Simulation summary

When trigonal Cs2LiVI6 [No. 164] (+3% uniaxial strain along [0001]) is calculated with GGA-PBEsol, the density of states within about 0.2 eV of the Fermi energy is 0.677 states/eV per atom, the spin polarization around the Fermi energy is 100 %, the largest local magnetic moment (spin contribution) is 1.871 Bohr magnetons, the ΔE vs. the undeformed cell is 2.276 meV/atom and the longitudinal stress in uniaxial tension (+) or compression (−) is 0.601 GPa.

We ran HSE on cubic W (wolfram) [No. 227] (+2.25% biaxial strain in the (001) plane) and found that its density of states within about 0.2 eV of the Fermi energy is 0.748 states/eV per atom.

When Pd7Al3 [C2/m] (-2.4% biaxial strain in the (010) plane, other dimensions held) is calculated with r²SCAN, the density of states within about 0.2 eV of the Fermi energy is 0.281 states/eV per atom, the ΔE vs. the undeformed cell is 20.96 meV/atom and the half-trace of the in-plane stress tensor (compression negative) is -10.33 GPa.

When a two-dimensional structure of OsReO6 (+3.2% biaxial strain in its plane) is calculated with GGA-PBEsol, the density of states within about 0.2 eV of the Fermi energy is 0.429 states/eV per atom, the spin polarization around the Fermi energy is 13.41 %, the largest local magnetic moment (spin contribution) is 0.558 Bohr magnetons and the average in-plane stress (tensile positive) is 9.661 N/m.

We ran GGA-PBEsol on tetragonal Sr2PdAg [No. 123] and found that its density of states within about 0.2 eV of the Fermi energy is 0.495 states/eV per atom and its mean Fermi speed is 5.730 10⁵ m/s.

We ran rMS-RPBEl on Ca2Pd2Zn [Immm] (+3.6% shear strain between [010] and [100]) and found that its density of states within about 0.2 eV of the Fermi energy is 0.399 states/eV per atom.

We ran r²SCAN+D3(BJ) on orthorhombic Nb2TiN3 [No. 71] and found that its density of states within about 0.2 eV of the Fermi energy is 0.411 states/eV per atom.

We ran r²SCAN on rhombohedral Fe4CoSn2 [No. 166] and found that its density of states within about 0.2 eV of the Fermi energy is 0.492 states/eV per atom, its spin polarization around the Fermi energy is -31.66 % and its largest local magnetic moment (spin contribution) is 2.756 Bohr magnetons.

We ran DFT-LDA on rhombohedral PtV2Ge4 [No. 166] (on the lattice of PtNi2Ge4) and found that its density of states within about 0.2 eV of the Fermi energy is 1.113 states/eV per atom and its largest local magnetic moment (spin contribution) is 0.001 Bohr magnetons.

When tetragonal Rh4Cu2In2BC [No. 139] (+4.5% shear strain between [110] and [001]) is calculated with r²SCAN+SOC, the density of states within about 0.2 eV of the Fermi energy is 0.308 states/eV per atom, the ΔE vs. the undeformed cell is 2.351 meV/atom and the shear stress is 1.341 GPa.

When hexagonal Hf3Pd2Al3 [No. 189] (-1% uniaxial strain along [1-100]) is calculated with r²SCAN, the density of states within about 0.2 eV of the Fermi energy is 0.530 states/eV per atom.

When monoclinic AgCu2Sn4 [No. 12] is calculated with rev-vdW-DF2, the density of states within about 0.2 eV of the Fermi energy is 0.364 states/eV per atom.

We ran MS-B86bl on monoclinic Mn2CoS2O4 [No. 8] (+1.6% uniaxial strain along [010]) and found that its density of states within about 0.2 eV of the Fermi energy is 0.270 states/eV per atom, its spin polarization around the Fermi energy is -14.56 % and its largest local magnetic moment (spin contribution) is 2.894 Bohr magnetons.

When hexagonal ordered W0.5Mo0.5N [No. 187] is calculated with GGA-PBEsol, the density of states within about 0.2 eV of the Fermi energy is 0.514 states/eV per atom, the mean Fermi speed is 6.379 10⁵ m/s, the shear modulus (VRH average) is 174.4 GPa, the Young's modulus (Voigt–Reuss–Hill average) is 454.6 GPa, the elastic modulus C11 is 661.5 GPa and the elastic modulus C12 is 202.1 GPa.

When monoclinic Y4FeRuCo2 [No. 6] (-0.75% biaxial strain in the (010) plane) is calculated with HSE (remark: doubtful: the cells may be in different spin or electronic states, so their differences needn't come from the stated change), the density of states within about 0.2 eV of the Fermi energy is 0.576 states/eV per atom, the spin polarization around the Fermi energy is -13.56 %, the largest local magnetic moment (spin contribution) is 3.039 Bohr magnetons and the ΔE vs. the undeformed cell is 0.471 meV/atom.

We ran DFT-LDA on tetragonal AuCu2Al [No. 123] (on the lattice of PdCu2Al) and found that its density of states within about 0.2 eV of the Fermi energy is 0.290 states/eV per atom and its mean Fermi speed is 10.43 10⁵ m/s.